[MACE-MPA-0 (machine-learned potential)] Ba2ZnO3 (Immm, orthorhombic): E_form = -2.21 eV atom⁻¹
[mBJ] ordered In0.8Al0.2N (Imm2, orthorhombic), uniaxial [010] strain of +2.4%: computed band gap Eg = 1.02 eV
[HSE] Ga2Al4PNAs4 (Cm), +1.5% shear strain between [001] and [010]: computed band gap Eg = 1.07 eV
[r²SCAN] Nb3RuCN3 (Pm): E_form = -0.72 eV atom⁻¹
[PET-MAD-S 1.6 (machine-learned potential)] YSc2InN4 (P4/mmm) (remark: without LO-TO splitting): highest optical phonon frequency at Γ = 525 cm-1
[GGA-PBEsol] Ag3Zn2Al (Cmmm): N(E) within ~0.2 eV of EF = 0.205 states/eV per atom
[DFT-LDA] ordered PbSe0.5Te0.5 (P-6m2, hexagonal): E_form = -0.29 eV atom⁻¹
[GGA-PBEsol] Fe2RuZn3 (P4/mmm, tetragonal): E_form = 0.10 eV atom⁻¹
[vdW-DF-C09] Ga4TeSeS2 (Cm), +2% biaxial strain in the (100) plane: energy difference ΔE with respect to the unstrained lattice = 6.164 meV per atom, average in-plane stress (tensile positive) = 1.909 GPa
[r²SCAN] In2AlGaS6 (P1): computed Eg (direct) = 2.165 eV
[rMS-RPBEl] Ag2GeSiTe4 (Fmm2): E_form = -0.02 eV atom⁻¹
[HSE] ordered Cd0.25Zn0.75S0.25Se0.75 (Cm, monoclinic) (remark: without LO-TO splitting): highest optical phonon frequency at Γ = 292 cm-1
[GGA-PBEsol] Nb2Si3C5 (R3m) (remark: without LO-TO splitting): highest optical phonon frequency at Γ = 829 cm-1
[GGA-PBEsol] Au2Pd (I4/mmm) (remark: doubtful): lattice constant c = 8.592 Å
[PET-MAD-S 1.6 (machine-learned potential)] SrRhGa6 (P4/mmm, tetragonal): lowest zone-center optical phonon frequency (negative if imaginary) = 68.02 cm-1
[r²SCAN] La2Au4Zn2GaSn (C222, orthorhombic): mean atomic volume = 21.8 Å³/atom
[WC] rock-salt titanium(IV) carbide: N(E) within ~0.2 eV of EF = 0.151 states/eV per atom, average Fermi velocity = 5.604 10⁵ m/s
[r²SCAN] Ag5Sn (R32, rhombohedral): mean atomic volume = 18.2 Å³/atom
[DFT-LDA] YCuAs (P63/mmc): N(E) within ~0.2 eV of EF = 0.579 states/eV per atom
[GGA-PBEsol] SbB4P3As2 (R3m, rhombohedral), under an applied pressure of 6 GPa (remark: without LO-TO splitting): highest optical phonon frequency at Γ = 796 cm-1
[GGA-PBEsol] RuB (ruthenium monoboride) (Immm, orthorhombic): mean atomic volume = 10.1 Å³/atom
[DFT-LDA] hexagonal Fe3Sn, [11-20], [0001] shear strain component = +1.8%: computed band gap Eg = 0.00 eV
[GGA-PBEsol] CsCl-type LaZn (Pm-3m) (remark: without LO-TO splitting): highest optical phonon frequency at Γ = 122 cm-1
[SCAN] Heusler MnCo2Si (Fm-3m), +4.5% biaxial strain in the (110) plane, other dimensions held: N(E) within ~0.2 eV of EF = 0.336 states/eV per atom, average Fermi velocity = 5.038 10⁵ m/s, spin polarisation near the Fermi level = 81.10 %, highest spin moment of any atom = 3.274 μB [lab value: unstrained MnCo2Si (L21, Fm-3m): ordered moment 3.6 μB (for Mn)]